Simulation summary

Au2CuSn3(10-10) surface (space group P-3m1), 11.1 Å thick film; PBE (remark: doubtful: it includes the strain energy of another functional's geometry); surface energy σ: 0.7 J/m^2
Nb3CN2(001) surface (space group Immm), 4.7 Å thick film; PBEsol; electronic density of states near the Fermi level (within about 0.2 eV): 0.528 states/eV per atom